Calculated properties

| compound | space group | system | theory | near-Fermi-level density of states (DOS, window half-width ≈ 0.4 eV) [states/eV per atom] |
|---|---|---|---|---|
| Cr2C | #140 | - | r2SCAN | 0.817 |
| W3ReS7Se | #156 | fluorine incorporated on the sulfur sublattice (F_S) (site 7 of 7), 1 in 21 | rev-vdW-DF2 | 0.308 |
| Pt5S4Se3Te3 | P1 | - | r2SCAN+D3(BJ) | 0.227 |
| Hf2Ta3Nb3C8 | #12 | - | r2SCAN | 0.309 |
| Ti2MoAl5 | P4/mmm | - | GAM | 0.743 |
| SnNi3S2Se2 | #5 | neutral sulfur vacancy (V_S), 32-atom cell | TM | 0.825 |
| Ti3InS6 | #148 | - | GFN1-xTB (tight binding) | 1.870 |
| Ti2Ge | #139 | lead incorporated on the germanium sublattice (Pb_Ge), 1 in 10 | rVV10 | 0.986 |